OH-terminated amorphous SiO$_{2}$ (4.1 OH nm⁻²), reaction O-H* + Zr(NMe2)4 → O-Zr(NMe2)3* + HNMe2 (first ligand exchange), 1.45 nm² surface cell
functional: HSE06-D3(BJ)//r2SCAN+rVV10
remark: one patch of a glass that a learned potential made; other bonds change too
calculated gap of the thin slab with its surface states (after the step, with any gaseous product gone): 3.93 eV
highest occupied level of the slab (after the step, with any gaseous product gone, relative to vacuum): -5.53 eV
lowest unoccupied level of the slab (after the step, with any gaseous product gone, relative to vacuum): -1.61 eV

β-phase Si$_{3}$N$_{4}$(0001) at coverages of 6.0 NH$_{2}$ nm⁻² and 6.0 NH nm⁻², reaction N-H* + Ti(OMe)4 → N-Ti(OMe)3* + MeOH (first ligand exchange), 1.50 nm² surface cell
functional: HSE06-D3(BJ)//r2SCAN+rVV10
calculated gap of the thin slab with its surface states (before the step): 4.14 eV
highest occupied level of the slab (before the step, relative to vacuum): -4.87 eV
lowest unoccupied level of the slab (before the step, relative to vacuum): -0.73 eV
calculated gap of the thin slab with its surface states (at the transition state): 3.57 eV
calculated gap of the thin slab with its surface states (after the step, with any gaseous product gone): 3.75 eV
highest occupied level of the slab (after the step, with any gaseous product gone, relative to vacuum): -4.91 eV